HfSnO4 (Cmmm), temperature: 300; Boltzmann equation in r²SCAN; orientationally averaged κ_lat at 300 K from r2SCAN 32.9 W/(m K); lattice thermal conductivity along the least conductive direction at 300 K (BTE, r2SCAN) 25.29 W/(m K); κph anisotropy ratio (max/min, 300 K, r2SCAN-BTE) 1.84; average frequency-normalised phonon linewidth at 300 K (Boltzmann transport, r2SCAN) 1.04 %; relative coherence contribution to the lattice thermal conductivity at 300 K (BTE, r2SCAN) 0.95 %
Al₃SiBC₂ (R3m, No. 160); HSEsol; net magnetization 0.0 μB/atom
PbLa₁₀S₁₆ (P4̄, No. 81), carriers: electrons; HSE06 with spin-orbit coupling where it matters, at 300 K; n-type DOS effective mass md* at the HSE06 level 0.77 m₀
Rb₈YBi₇O₁₆ (P2, No. 3), spin-paired calculation; r²SCAN; D_calc 6.07 g/cm³; energy of cohesion 3.84 eV/atom
BaHgSnP₂(021) surface (Cc, No. 9); r²SCAN (remark: may be polar); surface energy 0.6 J/m^2
Hf4Zr6Rh9AuSn2Bi8 (P-4); r²SCAN; shear modulus of elasticity 57 GPa; elastic modulus 150 GPa
Tb₂Fe₁₂As₇ (P6̄, No. 174), double counting: fixed, bands: r2scan, kelvin: 600; r²SCAN+DMFT at 600 K with a fixed double counting, paramagnetic, with an assumed rate for phonons; ρ(T = 600 K) calculated within DMFT 198 uOhm cm; DMFT thermopower in the paramagnetic state at 600 K 7 uV/K
CsCuAl₂Te₄ (Ama2, No. 40); r²SCAN+rVV10; calculated electronic band gap 1.4 eV